* GaAlSb2 in P-4m2, P_{Sb}, atomically ordered alloy: DD-RSH-CAM only stable charge state q 0.00 e
* HfO2/SiO2 on Si(001), O atom (bonded to 3 Hf at 2.04 to 2.16 Å; 2.2 Å from the defect's centre; 4.5 Å into the amorphous HfO2 from the SiO2/HfO2 interface nearest the channel's lower face) at an O vacancy (charge 0; 4.5 Å into the amorphous HfO2 from the SiO2/HfO2 interface nearest the channel's upper face) in a stack: r2SCAN ΔSCF on HSE06 geometries (remark: atoms' shifts narrowly missed their lab check; one small model of the interface; a final state kept from drawing electrons into an empty level; includes this model's interface dipole) ΔEB(O 1s) relative to the average inside the defect-free amorphous SiO2 on the upper channel surface -1.95 eV
* the reaction Me-amd* + HI* → HMe-amd* + I* on Cu(111), HMe-amd: N,N'-dimethylacetamidine, Me-amd: N,N'-dimethylacetamidinate: optB88-vdW//rev-vdW-DF2 (remark: the same calculation in rev-vdW-DF2 missed its lab check; no saddle, as the path falls straight to the products; the top lies below the separated reactants or products) energy of the highest point on the proposed path relative to the reactants adsorbed separately -0.02 eV
* reaction SiH3CH3* → CH3* + SiH3* on Si-terminated PtSi(011) (axes b < a < c) precovered with 17.7 Pt per nm², surface cell area 1.58 nm²: RPBE//rev-vdW-DF2 (remark: not checked against measurements; an adsorbed state may be short-lived; it may split as it lands; a bond is so stretched that an adsorbate may be little more than its pieces) energy of reaction with all species adsorbed separately -1.06 eV
* zinc-blende ZnS in F-43m, Pb_{Zn}, total magnetization (μB): 0 for q = +2, 1 for q = +1: HISS (remark: this method missed its lab check) E(+/2+) - E_VBM 0.97 eV, E_CBM - E(+/2+) 2.96 eV
* Si-I, nearest-neighbor Se_{Si}–B_{Si} pair, charge 0, spin 1/2, about Cs symmetry, nucleus: Si with 4 Si at 2.36 Å, 8.07 Å from the atom with the most spin, mean of 2 alike: DD-PBE0 on HSE06 geometries (remark: probably depends on the cell's size) Voronoi spin population of the atom 0.005 electrons
* interstitial oxygen in amorphous indium zinc oxide (In:Zn = 5:1), at a site where it rests at charge 0 as a peroxide ion, with O bonded to Zn at 1.98 Å, Zn at 2.05 Å, In at 2.22 Å, and O bonded to Zn at 2.01 Å, In at 2.42 Å, In at 2.44 Å: HSE06 (remark: a learned potential made the glass; not checked against measurements, and a related check on crystals missed; the RPA puts such levels lower in energy; one site in one model; includes a lasting rearrangement of the glass) E_CBM - E(2−/0) 0.46 eV
* RuTi in Pm-3m, Nb_{Ru}, element-rich limits at μi = μi(pure element) or where a vacancy formation energy reaches zero, other compounds neglected: r2SCAN (remark: not checked against measurements) solution energy of Nb under Ru-rich conditions, relative to bulk Nb 1.94 eV, solution energy of Nb under Ti-rich conditions, relative to bulk Nb 0.24 eV
* gas-phase dissociative ionization e⁻ + Ni(CO)2(CNMe) → Ni(CO)(CNMe)⁺ + CO + 2 e⁻, CNMe: methyl isocyanide: CCSD(T)//ωB97X-D3(BJ) (remark: not checked against measurements; some of this molecule's thresholds have a large triples correction) thermodynamic threshold energy at 0 K 8.17 eV
* amorphous oxide of In and Zn in the atomic ratio 1:5, O atom (bonded to 4 Zn; 3.27 Å from the defect) at an O vacancy with one H 3.5 Å away (charge -1; as H on metal; the missing O was bonded to 1 In and 3 Zn; the metals nearest to the vacant site are In at 1.6 Å, Zn at 1.9 Å, Zn at 2.6 Å, Zn at 2.6 Å and Zn at 3.0 Å): LAK on r2SCAN geometries (remark: such values missed their lab check; a learned potential made the glass; metals trap two of the electrons, and in HSE06 such forms are almost never as stable as charge +1; includes a lasting rearrangement of the glass) NQCC C_Q for ¹⁷O 2.90 MHz
* Al(dmap)I adsorbed on Al-terminated Ni2Al3(10-11), dmap: 1-dimethylamino-2-propoxide: r2SCAN+rVV10//rev-vdW-DF2 (remark: the same calculation in rev-vdW-DF2 missed its lab check) energy of formation with respect to Al(s), CH4(g), H2O(g), NH3(g), HI(g) and H2(g) 0.43 eV
* zinc-blende GaAs in F-43m, nearest-neighbor H_{i}–Se_{As} pair, total magnetic moment 0 μB for q = +2 and 1 μB for q = +1, metastable configuration at q = +1: r2SCAN (remark: one charge is never the lowest (negative U); the pair isn't bound at some charges; such barriers missed their lab check, and real ones can be far lower) classical h⁺ capture barrier (CCD curve crossing, q_initial = +1) 0.11 eV
* Os in P63/mmc, vacancy-mediated migration of Na, on the Os sublattice, in a pair with one Os vacancy: r2SCAN Bader atomic charge of sodium in the transition-state configuration 0.75 e, Na magnetic moment at the saddle point 0 μB, saddle-point relaxation volume 2.0 Å³, shortest Na-Os interatomic distance at the saddle point 2.67 Å
* amorphous multicomponent oxide with In, Ga and Zn cations in a mole ratio of 5:1:6, In atom (with a share of the trapped electrons; neighbours O at 2.10, 2.29 and 2.31 Å; nearest metal In at 3.26 Å; 1.68 Å from the defect) at an O vacancy with one H 3.2 Å away (charge -1; as H on metal; the missing O was bonded to 1 In, 1 Ga and 1 Zn; the metals nearest to the vacant site are In at 1.7 Å, In at 2.0 Å, In at 2.3 Å, Zn at 2.3 Å and Zn at 3.7 Å): r2SCAN (remark: such values missed their lab check, which had only other elements; a learned potential made the glass; the structure isn't a minimum in HSE06; metals trap two of the electrons, and in HSE06 such forms are almost never as stable as charge +1) ¹¹⁵In quadrupolar coupling constant C_Q -257 MHz, asymmetry ηQ of the quadrupole coupling tensor 0.77
* Ta in Im-3m, Ta vacancy at the ⟨100⟩ edge dislocation, dislocation with b = ⟨100⟩ lying along ⟨011⟩ in the (011) slip plane, defect–image distance 9.3 Å along the line: RPBE on PBEsol geometries (remark: the same calculation in r2SCAN missed its lab check) Eb to the dislocation, positive if attractive 2.43 eV
* reaction Rh(C2H4)2(acac)* → Rh(C2H4)(acac)* + C2H4* on Rh(100), acac: acetylacetonate: harmonic transition-state theory on rev-vdW-DF2 (remark: this method missed its lab check on barriers; DFT didn't follow the whole path) 200 °C forward rate constant, log10(k/s⁻¹) 11.8, 300 °C forward rate constant, log10(k/s⁻¹) 12.0, 400 °C forward rate constant, log10(k/s⁻¹) 12.2, log10 of the reverse rate coefficient in s⁻¹ per surface site at 300 °C, for unit coverages of the reacting species 2.5, log₁₀ of the surface reaction probability per collision from the gas phase at 300 °C 0.0
* rocksalt-structured AlN with 8.33% of its cation sites taken by B and 8.33% by Gd, no applied stress, one SQS realization with cell contents Al40B4Gd4N48: PBEsol (remark: the same calculation in r2SCAN+rVV10 missed its lab check) total energy relative to the wurtzite structure 285.0 meV per formula unit
* α-cristobalite SiO2(101) slab with 4.9 single Si–OH groups per square nanometer of surface, reaction O-AlCl2* + H2O2 → O-AlCl(OOH)* + HCl (co-reactant's ligand exchange; following O-H* + AlCl3 → O-AlCl2* + HCl; the grafted Al is bonded to one O and one OH of the surface), 1.63 nm² supercell: r2SCAN+rVV10 (remark: not checked against measurements) ΔE_ads of the pre-reaction complex (negative when bound) -1.01 eV, reaction energy from separated reactants to separated products 0.22 eV, energy of reaction with all products still adsorbed, relative to the isolated reactants -0.25 eV, desorption energy of the gaseous byproduct 0.46 eV
* hydroxylated (0001) surface of wurtzite-type ZnO, bearing 5.6 bridging OH groups per square nanometre, reaction O-H* + InCp → O-In* + CpH (first ligand exchange), 1.08 nm² surface cell: r2SCAN+rVV10 (remark: this method missed its lab check on barriers; the polar slab has an unscreened field) surface reaction barrier from the adsorbed reactant, E_act 1.20 eV, ΔETS with reactants at infinite separation as reference -0.20 eV, reverse barrier from the adsorbed products 0.29 eV, overall energy barrier including desorption (largest rise from any state to a later one) 1.43 eV
* water-solvated [Pt(CH3N5)(OH)4(H2O)] complex, octahedral, singlet, ligand bound by 1 ring N, protonated at ring N; ligand, in any protonation state: 5-aminotetrazolate: ωB97M-V/SMD//B3LYP-D4 with no outer waters IAO partial charge of Pt 1.70 e, intrinsic atomic orbital charge on the 5-aminotetrazolate ligand 0.25 e, IAO group charge averaged over the hydroxide ligands -0.54 e, OH2 ligand group charge from intrinsic atomic orbital analysis 0.20 e, IAO charge on the most positive H 0.446 e
* HfC in Fm-3m, Al_{Hf}: RPBE on r2SCAN geometries (remark: not checked against measurements) solution energy of Al relative to bulk Al and bulk Hf 3.86 eV
* SiF4* → SiF3* + F* on Cl-precovered, Si-terminated NbSi2(10-12) (5.2 Cl/nm²), surface cell area 1.53 nm²: harmonic transition-state theory on RPBE//rev-vdW-DF2 (remark: the reactant is unbound in this method, so this means little) 200 °C forward rate constant, log10(k/s⁻¹) -3.5, 300 °C forward rate constant, log10(k/s⁻¹) -0.8, 400 °C forward rate constant, log10(k/s⁻¹) 1.1
* S-substitutional Pt in freestanding ML 1T-HfS2: rev-vdW-DF2 (remark: a lower bound, as the guest's own compounds aren't counted; not checked against measurements) E^f(q = 0) at the Hf-rich limit, Pt chemical potential set by bulk fcc Pt -0.16 eV, E^f(q = 0) at the S-rich limit, Pt chemical potential set by bulk fcc Pt 2.20 eV
* rocksalt-structured AlN with 8.33% of its cation sites taken by Be and 8.33% by Zr, no applied stress, one SQS realization with cell contents Al40Be4Zr4N48: PBEsol (remark: not checked against measurements) lattice constant a 4.102 Å
* monoclinic HfO2 in P21/c, Sr on Hf's site, charge -1, spin 1/2, about C1 symmetry, nucleus: Hf with 7 O at 2.04 to 2.21 Å, 3.09 Å from the atom with the most spin: HSE06 (remark: this charge is never the stable one; the isotropic part lacks core polarization) ¹⁷⁷Hf HFC principal value Aii (lowest in magnitude) -6.35 MHz, principal component of A(¹⁷⁷Hf) with the second-largest magnitude -6.43 MHz, hafnium-177 hyperfine interaction tensor eigenvalue farthest from zero -7.27 MHz
* amorphous oxide of In and Zn in the atomic ratio 2:1, In atom (bonded to 5 O; 3.20 Å from the defect) at an O vacancy (charge +2; the missing O was bonded to 3 In; nearest metals In at 1.9 Å, In at 2.2 Å, In at 2.5 Å, In at 3.0 Å and In at 3.2 Å): LAK on r2SCAN geometries (remark: such values missed their lab check, which had only other elements; a learned potential made the glass) ¹¹⁵In quadrupolar coupling constant C_Q 338 MHz
* Cd-doped layered hexagonal ZnO (25% of cation sites, layers held flat), lattice-matched in plane to wurtzite (0001), biaxially strained by +1%, one SQS supercell (Zn36Cd12O48): r2SCAN+rVV10 cell volume divided by the number of cation sites 23.38 Å³, axial ratio c/a 1.433, in-plane film stress, averaged over the two in-plane directions (tensile > 0) -12.6 GPa
* amorphous oxide of In and Ga in the atomic ratio 1:2, O atom (bonded to 2 In and 2 Ga at 1.90 to 2.29 Å), pristine, quenched model 5: r2SCAN (remark: such values missed their lab check; a learned potential made the glass; the sign means little, as η is near 1) NQCC C_Q for ¹⁷O 3.17 MHz, asymmetry ηQ of the quadrupole coupling tensor 0.98
* amorphous oxide of Ga and Zn in the atomic ratio 1:5, 10 non-hydroxyl O atoms (those within 4 Å of the defect) at interstitial H (charge +1; as a hydroxyl; nearest metals Zn at 2.4 Å, Zn at 2.5 Å, Zn at 2.6 Å, Zn at 2.6 Å and Ga at 2.8 Å): r2SCAN (remark: not checked against measurements; a learned potential made the glass; without the cell's charged background, about 0.2 eV higher per unit of positive charge) average initial-state O 1s core-level binding energy shift relative to the same atoms in the defect-free structure 0.16 eV
* CoSi in P213, one P atom captured by the Co monovacancy, 6 Co and 4 Si neighbouring P, after migration of one Si from its own sublattice to that of Co, energy to create the vacancy included, P supplied by P2 gas, Co removed to a pure Co reservoir: RPBE on rescaled r2SCAN geometries (remark: not checked against measurements) energy of solution ΔE_sol (ZPE not included) 2.89 eV, energy of solution corrected for zero-point vibrations using r2SCAN frequencies 2.93 eV
* reaction Cu(hfac)(vtms)(g) + 2 Al(CH3)3(g) → CuAl2(s) + vtms(g) + 11/16 CF2CCHCCF(g) + 63/16 CH3F(g) + 2 CO(g) + 13/8 CH4(g), hfac: hexafluoroacetylacetonate, vtms: vinyltrimethylsilane, SiC5H12: rev-vdW-DF2 (remark: this method missed its lab check, putting depositions too far uphill) electronic energy change of the reaction, ΔE 4.28 eV, thermodynamic driving force as ΔG of reaction at 200 °C, each gas at 1 bar -0.12 eV, thermodynamic driving force as ΔG of reaction at 300 °C, each gas at 1 bar -1.00 eV, thermodynamic driving force as ΔG of reaction at 400 °C, each gas at 1 bar -1.86 eV
* bilayer of WSSe (Se-W-S from the bottom) over WSSe (S-W-Se from the bottom) along the sliding path from AbA BcB to AbA CaC, layers pressed together at 1 GPa, registry given from bottom to top, anions as capital letters: LDA (remark: not checked against measurements) shear-type domain boundary energy (Frenkel-Kontorova) 1.221 eV/nm, EDW (tensile wall, FK model) 1.916 eV/nm, width of a tensile domain wall in the Frenkel–Kontorova model 5.41 nm